Computed values

bixbyite diindium trioxide [Ia-3], O self-interstitial, charge +1, spin 1/2, about C1 symmetry, nucleus: In with 5 O at 2.07 to 2.20 Å, 2.92 Å from the atom with the most spin by PBEsol on HSE06 geometries (remark: the isotropic part lacks core polarization) -> Fermi contact hyperfine parameter a of ¹¹⁵In 0.40 MHz, b(¹¹⁵In) (A∥ = a + 2b) 2.25 MHz
indium gallium zinc oxide [P2/m], Zn vacancy defect, Ga and Zn ordered in rows, charge +1, spin 1/2, about C1 symmetry, nucleus: In with 6 O at 2.15 to 2.25 Å, 3.97 Å from the atom with the most spin by r²SCAN on HSE06 geometries (remark: the state is in doubt; the isotropic part lacks core polarization) -> Fermi contact hyperfine parameter a of ¹¹⁵In -5.92 MHz, b(¹¹⁵In) (A∥ = a + 2b) 0.28 MHz